Calculated properties

Tl2GeClBr3 in Immm, no. 71 / PBEsol / E_f -0.83 eV per atom